[r²SCAN+U] V2CdPbO8 in C2/m: elastic shear modulus = 34 GPa, Young's modulus E = 87 GPa
[DFT (r2SCAN)] Cr7Mg5O16 in C2221: bulk elastic modulus = 184 GPa
[DFT (r2SCAN)] Nb5Ga3Al18 in Cmmm: cell volume per atom = 15.8 A^3/atom
[DFT (r2SCAN)] Ti2BN in P63/mmc, (0001) facet: surface energy = 2.57 J/m^2